Simulation summary

r2SCAN on HSE06 geometries run on monoclinic zirconium dioxide (space group P21/c, No. 14), palladium incorporated on the zirconium sublattice (Pd_Zr), charge +1, spin 1/2, about C1 symmetry, nucleus: Zr with 7 O at 2.05 to 2.36 Å, 2.36 Å from the atom with the most spin (remark: hardly checked against measurements for such a metal; a lower, rearranged state exists; the isotropic part is numerically unsure by about 3 MHz; the isotropic part lacks core polarization; in a test radical the isotropic part was over 25% off the all-electron value) finished: a_iso(⁹¹Zr) = 7.01 MHz